Formula & Space group & Functional & Formation enthalpy [eV per atom] \\
\hline
tetragonal La-Cu-Au-Sn compound La2CuAu3Sn4 & P-4m2, no. 115 & PET-MAD-S 1.6 (machine-learned potential) & -0.59 \\